Calculated properties

Cs2FeP2O7 (Cc) by PBE+U -> formation energy per atom -2.6 eV per atom
Ga2PBi (R3m), -3% uniaxial deformation along [0001] by DFT (PBE) -> average transverse strain 0.731 %